Computed values

MoO2Cl2 adsorbed on a full inhibitor layer of 1,2,4-triazole (bound by triazole + OH* → C2H2N3* + H2O; 3.4 per nm²), less one molecule per cell, on a-SiO2 with a surface OH coverage of 4.1 per nm² (supercell area 1.45 nm², p_gas = 10 Pa) was studied in transition-state theory on ωB97M-V//r2SCAN+rVV10 (remark: not checked against measurements; one patch of a glass that a learned potential made; the slab has a lower form; with estimated vibrations), where its log10 of the equilibrium fractional coverage by the intact molecule, ignoring reactions (400 °C) equals -4.9.